| Crystal | Symmetry | Method | Result |
|---|---|---|---|
| AgO₆Y₃ | P1̄ | r2SCAN meta-GGA | one-dimensional rms displacement of Ag atoms at 298 K 0.063 angstrom; one-dimensional rms displacement of Y atoms at 298 K 0.071 angstrom; one-dimensional rms displacement of O atoms at 298 K 0.079 angstrom |
| H₂KN | P2₁/m | r2SCAN+rVV10 | one-dimensional rms displacement of K atoms at 298 K 0.154 angstrom; one-dimensional rms displacement of N atoms at 298 K 0.158 angstrom; one-dimensional rms displacement of H atoms at 298 K 0.225 angstrom |
| MAX-phase CGeV₂ | - | r2SCAN meta-GGA | one-dimensional rms displacement of V atoms at 298 K 0.058 angstrom; one-dimensional rms displacement of Ge atoms at 298 K 0.070 angstrom; one-dimensional rms displacement of C atoms at 298 K 0.063 angstrom |
| Ba₂Cu₂Se₅Th | C2/m | r2SCAN+rVV10 | one-dimensional rms displacement of Ba atoms at 298 K 0.109 angstrom; one-dimensional rms displacement of Cu atoms at 298 K 0.122 angstrom; one-dimensional rms displacement of Th atoms at 298 K 0.084 angstrom; one-dimensional rms displacement of Se atoms at 298 K 0.097 angstrom |
| alpha-GaLi₅O₄ | - | r2SCAN meta-GGA | one-dimensional rms displacement of Li atoms at 298 K 0.102 angstrom; one-dimensional rms displacement of Ga atoms at 298 K 0.069 angstrom; one-dimensional rms displacement of O atoms at 298 K 0.080 angstrom |
| rhombohedral BaO₃Ti | R3m | r2SCAN meta-GGA | one-dimensional rms displacement of Ba atoms at 298 K 0.071 angstrom; one-dimensional rms displacement of Ti atoms at 298 K 0.063 angstrom; one-dimensional rms displacement of O atoms at 298 K 0.079 angstrom |
| YMnF5 | C2/c | r2SCAN+U | one-dimensional rms displacement of Y atoms at 298 K 0.082 angstrom; one-dimensional rms displacement of Mn atoms at 298 K 0.090 angstrom; one-dimensional rms displacement of F atoms at 298 K 0.147 angstrom |
| Al₃N₅Sr₃ | P1̄ | r2SCAN meta-GGA | one-dimensional rms displacement of Sr atoms at 298 K 0.087 angstrom; one-dimensional rms displacement of Al atoms at 298 K 0.065 angstrom; one-dimensional rms displacement of N atoms at 298 K 0.079 angstrom |
| F₂MgO₆S₂ | P3̄ | r2SCAN+rVV10 | one-dimensional rms displacement of Mg atoms at 298 K 0.116 angstrom; one-dimensional rms displacement of S atoms at 298 K 0.112 angstrom; one-dimensional rms displacement of O atoms at 298 K 0.137 angstrom; one-dimensional rms displacement of F atoms at 298 K 0.152 angstrom |
| LaNaSe₂ | R3̄m | r2SCAN+rVV10 | one-dimensional rms displacement of Na atoms at 298 K 0.147 angstrom; one-dimensional rms displacement of La atoms at 298 K 0.097 angstrom; one-dimensional rms displacement of Se atoms at 298 K 0.103 angstrom |
| double perovskite Ca₂FeO₆Os | - | r2SCAN+U | one-dimensional rms displacement of Ca atoms at 298 K 0.081 angstrom; one-dimensional rms displacement of Fe atoms at 298 K 0.066 angstrom; one-dimensional rms displacement of Os atoms at 298 K 0.051 angstrom; one-dimensional rms displacement of O atoms at 298 K 0.079 angstrom |
| zinc blende TeZn | - | r2SCAN+rVV10 | one-dimensional rms displacement of Zn atoms at 298 K 0.122 angstrom; one-dimensional rms displacement of Te atoms at 298 K 0.104 angstrom |